Simulation summary

rev-vdW-DF2 predicts that the surface reaction TaI3(a) → TaI2(a) + I(a) on the N termination of ε-TaN(10-11) (remark: this method missed its lab check) has an E_a from the adsorbed reactant of 0.03 eV. r2SCAN+rVV10//rev-vdW-DF2 gives the bond scission of adsorbed CH3N(C)CH2C(CH2)O that gives CH3N(C)CH2C(CH)O* and H* on nickel (111) (remark: the same calculation in rev-vdW-DF2 missed its lab check) an E_a from the adsorbed reactant of 0.71 eV. optB88-vdW//rev-vdW-DF2 gives the bond scission of adsorbed CH2N that gives HCN* and H* on ruthenium (10-11) (remark: the same calculation in rev-vdW-DF2 missed its lab check) an E_a from the adsorbed reactant of 0.50 eV. RPBE//rev-vdW-DF2 predicts that the bond scission of adsorbed NHNH that gives NHN* and H* on molybdenum (110) has an E_a from the adsorbed reactant of 1.18 eV and an energy of the activated complex relative to the reactant in the gas phase of -1.58 eV. optB88-vdW//rev-vdW-DF2 gives *CH3CH(CH3)NCH → *CH3CH(CH2)NCH + *H on the Al/Co-terminated CoAl(110) facet (remark: the same calculation in rev-vdW-DF2 missed its lab check) an E_a from the adsorbed reactant of 1.02 eV. RPBE//rev-vdW-DF2 predicts that the reaction CH3* → CH2* + H* on Co/Si-terminated CoSi(100) has an E_a from the adsorbed reactant of 0.57 eV. rev-vdW-DF2 gives the reaction Rh(acac)(CO)2* → Rh(acac)(CO)* + CO* on Rh(111) (acac: acetylacetonate) (remark: this method missed its lab check) an E_a from the adsorbed reactant of 0.24 eV and an energy of the activated complex relative to the reactant in the gas phase of -3.03 eV. rev-vdW-DF2 predicts that *IrH(PF3)2 → *Ir(PF3)2 + *H on the Al/Ir-terminated IrAl(110) facet (remark: this method missed its lab check) has an E_a from the adsorbed reactant of 0.05 eV. RPBE//rev-vdW-DF2 gives the reaction TiI2* → TiI* + I* on Si-terminated C49-TiSi2(021) (axes a < c < b) an E_a from the adsorbed reactant of 0.45 eV. RPBE//rev-vdW-DF2 predicts that the fragmentation of adsorbed C2H5 into CH3 and CH2 adspecies on Si-terminated CoSi2(111) has an E_a from the adsorbed reactant of 1.81 eV. r2SCAN+rVV10//rev-vdW-DF2 gives formation of cyclo[CCCH2CH2CCCH2CH2]* and H* from cyclo[CCCH2CH2CCHCH2CH2]* on the Ir(211) facet (remark: the same calculation in rev-vdW-DF2 missed its lab check; a much lower path may exist) an E_a from the adsorbed reactant of 1.40 eV. optB88-vdW//rev-vdW-DF2 predicts that the reaction C2* → 2 C* on Al/Sc-terminated Al3Sc(111) precovered with 13.8 Al per nm² (1.16 nm² of surface per periodic cell) (remark: the same calculation in rev-vdW-DF2 missed its lab check on clean surfaces' barriers) has an E_a from the adsorbed reactant of 0.32 eV, an activation barrier for the back reaction starting from separately adsorbed products of 1.42 eV and a ΔE_TS relative to the clean surface (gas-phase reference for both) of -0.55 eV.